r2SCAN meta-GGA run on intermetallic Sr3Ag4In4(001) surface [#71], top layer a half layer of SrAg2, then Sr finished: surface energy per unit area = 0.72 J/m²
r2SCAN meta-GGA run on thorium rhenium boride (ThReB4) [#65], (010) slab, top layer Th, then 2 B finished: surface energy per unit area = 2.36 J/m²
r²SCAN+rVV10 run on Ba3P2 [Ia-3], (110) surface, ending in P over 2 Ba, from the bulk band edges finished: VBM depth below vacuum = 3.08 eV
HSE06 hybrid DFT run on tungsten oxide (WO3) [#113], (001) slab, top layer a half layer of O, then W, from the bulk band edges finished: VBM depth below vacuum = 8.70 eV